Computed values

hydroxylated monoclinic HfO2(001), with 7.6 bridging OH per nm², recoil ejection of OH from the surface, COM kick to OH along the outward normal, E_recoil = 7.952 eV, 2 O-Hf bonds to slab, group's O at depth 0.51 Å from topmost atom, A_cell = 1.06 nm², T = 0 K, one run / r2SCAN molecular dynamics / rise of the OH (at 5.79 fs): 0.54 Å / rise of the OH (at 12.15 fs): 1.06 Å / rise of the OH (at 19.34 fs): 1.58 Å / rise of the OH (at 26.09 fs): 2.00 Å / rise of the OH (at 35.02 fs): 2.50 Å / rise of the OH (at 45.38 fs): 3.01 Å
Si0.5Ge0.5(100), with OH on each dimer's Si and H on its Ge, on alternate sides of the row, recoil ejection of OH from the surface, recoil: 5.792 eV to whole OH, direction: outward normal, surface attachment: 1 O-Si bond, depth of group's O below highest atom: 0.57 Å, cell: 1.22 nm², temperature: 0 K, one trajectory / r2SCAN molecular dynamics / rise of the OH (at 6.97 fs): 0.53 Å / rise of the OH (at 15.38 fs): 1.04 Å / rise of the OH (at 25.88 fs): 1.52 Å / rise of the OH (at 40.88 fs): 2.03 Å / rise of the OH (at 58.88 fs): 2.51 Å